IrMoHf2 [Fm-3m, #225]; r²SCAN; magnetization 0.034 T; spin polarization ratio at the Fermi level -30 %
Ir3Rh2 [I4/mmm, #139]; r²SCAN (remark: metallic, and in good metals electrons carry most of the heat); ratio of bulk modulus to shear modulus 1.64; longitudinal elastic wave velocity (v_l) 5.76 km/s; speed of sound (transverse waves) 3.34 km/s; average elastic wave velocity v_m 3.71 km/s; T_D 458 K; minimum lattice thermal conductivity 1.2 W m⁻¹ K⁻¹